Simulation summary

Formula, Space group, Functional, Calculated Eg^dir [eV], ρ [g/cm³]
Sn2As3P, Pbam, HSE06, 1.07, 5.01